Within SCAN, Al4CuPt2 in No. 166 (remark: doubtful: it includes the strain energy of another functional's geometry) is found to have a ΔE_f of -1.03 eV/atom.
Within TM, C2H6Cd in No. 14 is found to have a calculated E_g (direct) of 3.816 eV.